Simulation summary

r²SCAN gives a neutral O vacancy in Sr4Ir6O19 (I23) a change in total supercell magnetisation on introducing a vacancy of 2.91 Bohr magnetons. r²SCAN gives a neutral missing Sc atom (VSc) in monoclinic Sc2Se2S (C2/m) a change in total supercell magnetisation on introducing a vacancy of 0.00 Bohr magnetons. r²SCAN gives a neutral missing N atom (VN) in monoclinic Hf3Lu2CaN6 (C2/m) a change in total supercell magnetisation on introducing a vacancy of 0.00 Bohr magnetons. r²SCAN gives a neutral missing S atom (VS) in orthorhombic Sc3GeS2 (Immm) a change in total supercell magnetisation on introducing a vacancy of 0.00 Bohr magnetons. r2SCAN+rVV10 predicts that a neutral missing Te atom (VTe) in monoclinic Bi4Ba11Te5 (Cc) has a change in total supercell magnetisation on introducing a vacancy of 0.00 Bohr magnetons. r²SCAN gives a neutral missing Ag atom (Va_Ag) in orthorhombic VCuAgRbS4 (Ama2) a change in total supercell magnetisation on introducing a vacancy of 0.00 Bohr magnetons. r²SCAN gives a neutral missing O atom (VO) in orthorhombic TiGe2O6 (Pnnm) (remark: unsure) a change in total supercell magnetisation on introducing a vacancy of 0.00 Bohr magnetons. r²SCAN predicts that a neutral O vacancy in Ca3HfZrO7 (P21) has a change in total supercell magnetisation on introducing a vacancy of 0.00 Bohr magnetons.